Calculated properties

Crystal & Case & Functional & Remark & Result \\
\hline
a-InGaZnO (In:Ga:Zn = 4:1:1) & Ga atom (bonded to 4 O; 3.55 Å from the defect) at an O vacancy holding one H (charge -1; as H on metal; the missing O was bonded to 2 In, 1 Ga and 1 Zn; nearest metals Zn at 2.0 Å, In at 2.2 Å, In at 2.3 Å, Ga at 2.5 Å and Ga at 3.3 Å) & DFT-r2SCAN & not checked against measurements; a learned potential made the glass; it may ionize in a larger cell; metals trap two of the electrons, and in HSE06 such forms are almost never as stable as charge +1; without the cell's charged background, about 0.2 eV higher per unit of positive charge; with the core hole its sign may differ & initial-state Ga 1s core-level shift (CLS) from the mean Ga binding energy in the defect-free film -0.06 eV; initial-state Ga 1s core-level binding energy shift relative to the same atom in the defect-free structure 0.08 eV \\
an O vacancy with added H near the interface of amorphous Al2O3 on amorphous InGa3Zn2O8 & 2.0 Å into the amorphous Al2O3 from interface 1 & HISS & one site in one model; the defect moves or rebonds away from this site; an unsure charge correction; a lower structure may be missing; the passivant doesn't stay bonded at the defect; includes a wider rearrangement of the stack; not checked against measurements & energy released on binding a free H atom, with the Fermi level at the valence-band maximum of amorphous InGa$_{3}$Zn$_{2}$O$_{8}$ 6.21 eV; dissociation energy for release of a free H atom, E$_{F}$ at midgap of a-InGa$_{3}$Zn$_{2}$O$_{8}$ 4.30 eV; E$_{bind}$ of H (isolated-atom reference, positive = stable against loss of the atom), E$_{F}$ at the amorphous InGa$_{3}$Zn$_{2}$O$_{8}$ CBM 2.40 eV \\
reaction Hf(MeCp)2* + H* → Hf(MeCp)* + MeCpH* on Hf/N-terminated HfN(100) & MeCpH: 1-methylcyclopentadiene & RPBE//rev-vdW-DF2 & only an estimate, as no saddle converged & activation barrier with respect to the separately adsorbed reactants 1.36 eV \\
A-type lanthanum oxide & Y–vacancy complex (Y$_\text{La}$–V$_\text{O}$), charge +2, on the O site with 4 La at 2.37 to 2.45 Å, atom: O with 1 Y at 2.39 Å and 5 La at 2.67 to 3.03 Å, 2.4 Å from the defect & DFT-r2SCAN & - & net Bader charge on O in the ground state -1.45 e; defect-induced change in the Bader charge on oxygen -0.01 e \\